| Crystal | Symmetry | Case | Theory | ΔH_sol(O on C site) [eV] | C-site substitutional solution enthalpy of O at solute saturation [eV] | Volume change per O atom substituting for C [Å³] |
|---|---|---|---|---|---|---|
| C4HfNb3 | #221 | dilute limit of O doping | r2SCAN | -3.51 | 1.08 | 1.0 |
| rock-salt TiC | Fm-3m | dilute O solute | r2SCAN | -5.59 | -0.30 | -0.8 |
| CGaTi2 MAX phase | #194 | dilute limit of O doping | r2SCAN | -5.57 | -0.25 | -3.8 |
| Al3C4Zr2 | #194 | dilute limit of O doping | r2SCAN | -3.88 | 1.54 | -1.4 |